{"formula": "amorphous ternary oxide containing indium and gallium in a mole ratio of 3 to 1", "case": "In atom (neighbours O at 2.12, 2.15, 2.18, 2.26 and 2.34 Å; H at 1.90 Å; nearest metal In at 3.22 Å; 1.9 Å from the defect) at two interstitial H from a split H2 (charge 0; as one H on metal and a hydroxyl; the metals nearest to either H are In at 1.9 Å, In at 2.4 Å, Ga at 2.4 Å, In at 2.5 Å and In at 2.9 Å)", "xc": "HSE06 ΔSCF on r²SCAN geometries", "remark": "not checked against measurements; a learned potential made the glass", "In 3d core-level binding energy shift relative to the In average in the defect-free film [eV]": -0.08}